Simulation summary

Ge-substituted Pca2₁ ZrO₂, 6.25% of cation sites (biaxially strained (0%) (001) film, one Zr₃₀Ge₂O₆₄ special quasi-random supercell, monodomain state, direction 1 the long axis and direction 3 the polar axis, with P measured from fluorite) was studied in r2SCAN+rVV10 (remark: not checked against measurements), where its piezoelectric constant d33,f of a clamped film (along its normal) equals -4.96 pm/V.